compound; symmetry; functional; atomic volume [Å^3/atom]
cubic Ti-Co-Be-Al compound TiCoBeAl; F-43m, No. 216; r2SCAN; 12